With PET-MAD-S 1.6 (machine-learned potential), we obtain for SrYCuSe3 in Cmcm, orthorhombic an energy of formation of -1.81 eV per atom.
Calculations on ZrAgCu4 in F-43m, cubic with PET-OMat-S (machine-learned potential) yield an energy of formation of -0.16 eV per atom.
Calculations on Zr2Pt in Immm, orthorhombic with MS-PBEl yield a density of states within about 0.4 eV of the Fermi level of 0.596 states/eV per atom.
Calculations on AgCu2AsTe4 in I-42m with HSE yield a volume of 28.2 Å³ per atom.
With GGA-PBEsol, we obtain for CrCoPt2 in P4/mmm, tetragonal (remark: doubtful) a net moment of 0.28 μB per atom.
Calculations on cinnabar (HgS) (uniaxially strained by +0.75% along [0001]) with evGW0@r2SCAN yield a theoretical smallest direct gap of 2.549 eV. In the lab, unstrained HgS (α (cinnabar, hexagonal), P3121) shows a band gap of 2.0 eV.
With HSE, we obtain for TaVN2 in Pmm2, orthorhombic an elastic Debye temperature of 759.1 K.
Calculations on Cs2NaTaTe2Se2 in C2, monoclinic with GGA-PBEsol yield a volume of 37.4 Å³ per atom.
With GGA-PBEsol, we obtain for L12 ScIr3 in Pm-3m a volume of 14.8 Å³ per atom.
Calculations on CsSnSb in P3m1, trigonal with PET-OMAD-S (machine-learned potential) (remark: doubtful: it relaxed to a cell whose proportions differ from the given one's by over 8%) yield a shear modulus (Hill average) of 10.68 GPa, a Young's modulus (Hill average) of 27.36 GPa, an elastic constant C11 of 41.57 GPa, an elastic constant C12 of 22.06 GPa, an elastic constant C13 of 10.67 GPa and an elastic constant C33 of 26.47 GPa.
With PET-OMat-S (machine-learned potential), we obtain for Al2STe2 in Imm2 a lowest optical phonon at the zone centre (negative if imaginary) of 73.14 cm⁻¹.
Calculations on ScPtNiZn in I-4m2, tetragonal with GGA-PBEsol yield an elastic Debye temperature of 318.1 K.
Calculations on GeSi2 in I4_1/amd, tetragonal (+2% [100] uniaxial strain, lateral dimensions fixed) with r²SCAN yield a mean distance to the nearest neighbour of 2.386 Å, a shortest distance from Si to its first shell of neighbours of 2.367 Å and a longest distance from Si to its first shell of neighbours of 2.422 Å.
Calculations on Zn4As2IBr in I-4 (-0.8% biaxial strain in the (100) plane) with DFT-LDA yield an energy relative to the unstrained cell of 0.537 meV/atom and a mean in-plane stress, positive in tension of -0.437 GPa.
With HSE, we obtain for IrCuAl4 in R-3m (remark: without LO-TO splitting) a top optical phonon of 322 cm⁻¹.
With WC, we obtain for TaW2N3 in P4/mmm, tetragonal an energy of formation of -0.87 eV per atom.
Calculations on K4Se3S in P3m1, trigonal with r²SCAN yield a mean electronic relative permittivity of 3.528 and a long-wavelength refractive index (mean over directions) of 1.878.
Calculations on In3AlN4 in Amm2, orthorhombic with GGA-PBEsol yield a theoretical band gap of 0.18 eV.
With HSE06+D3, we obtain for AuNCO in Cmcm, orthorhombic a volume of 16.3 Å³ per atom.
With GGA-PBEsol, we obtain for Cd2Mg2SeS3 in C2, monoclinic a theoretical smallest direct gap of 1.896 eV.
Calculations on TaRu2Cu in I-4m2, tetragonal with DFT-LDA yield a volume of 13.6 Å³ per atom.
With SevenNet-0 (machine-learned potential), we obtain for YIrInGa4 in P4/mmm, tetragonal an energy of formation of -0.53 eV per atom.
With GGA-PBEsol, we obtain for TiTaCo2Si2 in Amm2, orthorhombic a volume of 12.8 Å³ per atom.
With r2SCAN+D3(BJ)-ATM, we obtain for Na3InCl6 in R-3, rhombohedral an energy of formation of -1.86 eV per atom.